r2SCAN+U run on HfPu₃O₇ (space group Cmcm, #63) finished: number of electrons in occupied 6d states per Pu atom = 1.2, occupied Pu 6d band centre relative to the VBM = -5.02 eV, number of electrons in occupied 5f states per Pu atom = 5.0, occupied Pu 5f band centre relative to the VBM = -1.56 eV, number of electrons in occupied 5d states per Hf atom = 1.7, occupied Hf 5d band centre relative to the VBM = -5.39 eV
r2SCAN+U+rVV10 run on AgCu2PdCl6 (space group P-1) finished: average volume of silver atoms by Bader partitioning = 17.5 Å3, average volume of copper atoms by Bader partitioning = 15.1 Å3, average volume of palladium atoms by Bader partitioning = 14.5 Å3, average volume of chlorine atoms by Bader partitioning = 24.0 Å3